Simulation summary

Formula  Symmetry  System  Functional  Remark  Result
ZrMoTe4  Cm  -  r2SCAN+rVV10  -  cell parameter a 14.00 Å; unit-cell parameter b 3.716 Å; c 6.475 Å; calculated density 6.976 g/cm3; nearest-neighbor distance averaged over all atoms 2.776 Å; lattice parameter β (conventional cell) 99.69 deg
Zn4Hg4SeSTe6  Cm  -  PBEsol  -  mean interatomic distance between selenium and its 4 nearest neighbouring atoms 2.674 Å; mean interatomic distance between sulfur and its 4 nearest neighbouring atoms 2.582 Å
RhPtPd2Ga2  -  slab cut parallel to the (110) plane, thickness ≈ 7 Å, indices referred to the ordered cell, Sn substituted for the outermost Ga  PBEsol  -  density of states N(E) averaged over approximately EF ± 0.2 eV 0.575 states/eV per atom
La4Pd3PtSi4  C2  -  PBEsol  -  heat of formation -1.00 eV per atom
Mo10Si5P  I422  -  HSE06  -  density of states N(E) averaged over approximately EF ± 0.4 eV 0.530 states/eV per atom
HfSnS3Se  P-1  -  HSE06+D3(BJ)  -  calculated widest band gap in the vicinity of the Fermi level 1.201 eV; calculated E_gap (HOMO-LUMO) 1.201 eV
In5Al3P7As  R3m  -  r2SCAN  -  cell parameter a 4.076 Å; c 80.16 Å
TiTaAl4  I-4m2  neutral N interstitial defect, 24-atom host supercell  LDA  -  density of states N(E) averaged over approximately EF ± 0.4 eV 0.523 states/eV per atom
SnGe2Se6  C2/c  -  HSE06  -  calculated Eg 2.15 eV
BaLaAlS4  P21/m  Sn substituting for Al, 1 in 4  r2SCAN  -  calculated widest band gap in the vicinity of the Fermi level 1.444 eV; calculated E_gap (HOMO-LUMO) 0.391 eV
Zr3Nb3Pt2  R32  -  PET-OMAD-S (machine-learned potential)  -  isotropic shear modulus μ (Hill approximation) 68.86 GPa; VRH-averaged elastic modulus E 180.8 GPa; frequency of the highest optical mode at Γ in the computed cell 252.2 1/cm; enthalpy of mixing ΔH_mix from the Pm-3n end members Nb3Pt and Zr3Pt 5.661 meV per atom; Poisson's ratio (Hill) 0.313; polycrystalline P-wave velocity 4.837 km/s
Hg2MgCd5Te8  Pm  -  PBEsol  doubtful: the gap is so narrow that the bands may be inverted  hole conductivity effective mass (directional harmonic mean) 0.072 mₑ